Computed values

[HSE06-D3(BJ)//r2SCAN+rVV10 with a CCSD(T) cluster correction] β-Si3N4(0001) with 6.0 NH2 and 6.0 NH per nm², etch step (*N)2(*NH)Si(OCH3) + HF(g) + H2O(g) → (*N)2SiF(OCH3)···*NH2 + H2O(g) (HF adding across the Si-N back bond (to *NH), with H2O as the proton's relay), 1.50 nm² cell (remark: r2SCAN+rVV10 missed its lab check on barriers): activation barrier (from the adsorbed state) = 1.43 eV, transition-state energy (relative to the separated reactants) = 0.14 eV, overall barrier (largest rise from any state to a later one, desorption included) = 1.68 eV
[HSE06 on r2SCAN geometries] amorphous In-Ga oxide (In:Ga = 1:1), In atom (bonded to 4 O; 3.32 Å from the defect) at an O vacancy with one H 2.1 Å away (charge -1; as H on metal; the missing O was bonded to 1 In and 2 Ga; the metals nearest to the vacant site are Ga at 1.4 Å, In at 1.7 Å, Ga at 2.5 Å, Ga at 3.4 Å and Ga at 3.4 Å) (remark: such values missed their lab check, which had only other elements; a learned potential made the glass; the structure isn't a minimum in HSE06; metals trap two of the electrons, and in HSE06 such forms are almost never as stable as charge +1): quadrupole coupling C_Q of ¹¹⁵In = -376 MHz
[PBE0-D3(BJ)//ωB97X-D3(BJ)] gas-phase ion-pair formation e⁻ + SbCl2(NEt2) → SbCl(NEt2)⁺ + Cl⁻ + e⁻ (remark: not checked against measurements): thermochemical threshold energy at 0 K = 6.58 eV
[r²SCAN] molybdenum (Mo) (space group Im-3m, #229), ordered alloy formed by replacing 1 out of every 16 Mo atoms with Cu, Mo15Cu cell in Pm-3m, no net charge, uniaxial-stress tension in [100], other stress components zero: transverse strain (perpendicular to the load and to [010], at 1% tensile strain) = -0.3 %, transverse strain (perpendicular to the load and to [010], at 2.5% tensile strain) = -0.7 %, transverse strain (perpendicular to the load and to [010], at 5% tensile strain) = -1.4 %, transverse strain (perpendicular to the load and to [010], at 7.5% tensile strain) = -2.1 %, transverse strain (perpendicular to the load and to [010], at 10% tensile strain) = -2.8 %, transverse strain (perpendicular to the load and to [010], at 11.2% tensile strain) = -3.2 %
[PBEsol ΔSCF on r2SCAN geometries] aluminum arsenide (AlAs), Be–O defect pair (BeAl–OAs), charge 0, atom: O with 3 Al at 1.92 Å, part of the defect (remark: such values missed their lab check; one k-point can split like atoms by about 0.3 eV): core-level O 1s binding-energy shift (relative to O on As's site at charge +1) = -0.25 eV
[r²SCAN] amorphous multicomponent oxide with In, Ga and Zn cations in a mole ratio of 10:1:1, O atom (bonded to 3 In and 1 Zn; to 4 In without the defect; 3.85 Å from the defect) at interstitial H (charge +1; as a hydroxyl; nearest metals Zn at 2.5 Å, In at 2.8 Å, In at 2.9 Å, In at 3.0 Å and In at 3.0 Å) (remark: not checked against measurements; a learned potential made the glass; the structure isn't a minimum in HSE06; includes a lasting rearrangement of the glass; without the cell's charged background, about 0.2 eV higher per unit of positive charge; with the core hole its sign may differ): initial-state O 1s binding-energy shift (relative to its element's mean in the defect-free film) = 0.07 eV, initial-state O 1s binding-energy shift (relative to the same atom without the defect) = 0.09 eV
[RPBE on rescaled r2SCAN geometries] triniobium aluminide (Nb3Al) (space group Pm-3n, #223), suspended 0.45 nm diameter [111]-oriented nanowire, 8 atoms per unit cell, composition Al2Nb6 (remark: partly reconstructed from the ideal cut; functionals differ widely on its moments): largest atomic magnetic moment = 0.91 μB, lowest atomic magnetic moment (negative if opposed to the largest) = -0.32 μB, net sum of the atomic magnetic moments (per 8-atom cell) = 0.78 μB
[RPBE] Pd diffusion along the coincidence interface of Rh(111) with Ti-terminated TiN(111), matched at 16:13 surface cells, rotated by 13.9°, TiN strained by -0.4% and -0.4% (remark: the same calculation in r2SCAN missed its lab check; an idealized interface; metastable, as the host can rebuild around the defect): migration barrier of the pair of substitutional Pd and a vacancy on Rh sites (along [-101]) = 1.65 eV, migration barrier of the pair of substitutional Pd and a vacancy on Rh sites (along [1-21]) = 1.65 eV